Crystal & Space group & Theory & Shear modulus G [GPa] & Modulus of elasticity [GPa] \\
\hline
SrLa2Cu2O7 & I4/mmm, tetragonal & r2SCAN & 79 & 203 \\
Ca12Te4O25 & P1, triclinic & r2SCAN & 50 & 129 \\
InGa2AlTe4 & P3m1, trigonal & r²SCAN+rVV10 & 16 & 39 \\
Li2H3IO6 & P21/m, monoclinic & r²SCAN+rVV10 & 27 & 69 \\
Tb6Pt4Sn3 & I4/mcm, tetragonal & r2SCAN & 33 & 85 \\
TlNi2GeVO7 & R-3, rhombohedral & r²SCAN+U & 22 & 60 \\
Zn4PtO5 & P42/mmc, tetragonal & r2SCAN & 36 & 101 \\
RaSnO3 & P63/mmc, hexagonal & r2SCAN & 80 & 201 \\
NaGdO2 & R-3m, rhombohedral & r2SCAN & 52 & 130 \\
BiZr9Te17 & P3m1 & r2SCAN & 15 & 36 \\
CaPt6Hg3B2 & P6/mmm & r2SCAN & 38 & 104 \\
Sr5CdIr4O18 & C2, monoclinic & r2SCAN & 24 & 65 \\
Os3Ga2Sb5 & I-43m & r²SCAN+rVV10 & 104 & 253 \\
MnGa(AsF6)F6 & P1 & r²SCAN+U+rVV10 & 16 & 39 \\
Cu2TaS4 & I-42m, tetragonal & r²SCAN+D4 & 19 & 46 \\
KCu4Au4 & Cmmm, orthorhombic & r²SCAN+rVV10 & 24 & 65 \\
Sc17RuMo2SbO36 & P1 & r2SCAN & 84 & 218 \\
Cs7In8Sb8As3Te & P21, monoclinic & r²SCAN+rVV10 & 13 & 32 \\
ThIr & Cmcm & r2SCAN & 22 & 64 \\
Ba8SiO6 & I4/mmm & r2SCAN & 25 & 65 \\
MgBe4TeSe4 & P21, monoclinic & r²SCAN+rVV10 & 40 & 101 \\
Hf2In2N & R-3m, rhombohedral & r2SCAN & 49 & 130 \\
Cr2B & I4/mcm & r2SCAN & 205 & 504 \\
Hf2Co3Ni & R-3m, rhombohedral & r2SCAN & 78 & 203 \\
Ni3Cr4O9 & C2/c, monoclinic & r2SCAN & 104 & 264 \\
TaCoIr2 & P4/mmm, tetragonal & r2SCAN & 159 & 401 \\
Zr5Tc4 & I-43m, cubic & r2SCAN & 65 & 172 \\
Hf4SbTe & P4/nmm & r2SCAN & 26 & 74 \\
Tl4Cu5Sc9S18 & P31m, trigonal & r²SCAN+rVV10 & 24 & 60 \\
Ti7In2SnB6N2 & P3m1, trigonal & r2SCAN & 131 & 313 \\
Hf3C2As2 & R-3m, rhombohedral & PBEsol & 121 & 293 \\
Ru8B3 & P63/mmc, hexagonal & r2SCAN & 148 & 385 \\